1. In₈Se, (100)-oriented slab, ≈11 Å thick, In → Fe substitution at the outermost In sites: HSE06 electronic density of states near the Fermi level (within about 0.2 eV) 0.292 states/eV per atom, spin polarization P close to the Fermi level 4.23 %, largest on-site spin moment 3.263 μ_B